First-principles data

Within r2SCAN, Sc$_{2}$In$_{2}$S in R-3m, No. 166 is found to have a Fermi-level DOS projected onto Sc 3d orbitals (per eV per Sc atom) of 0.79, a Fermi-level DOS projected onto In 5s orbitals (per eV per In atom) of 0.045, a Fermi-level DOS projected onto In 5p orbitals (per eV per In atom) of 0.46 and a Fermi-level DOS projected onto S 3p orbitals (per eV per S atom) of 0.043.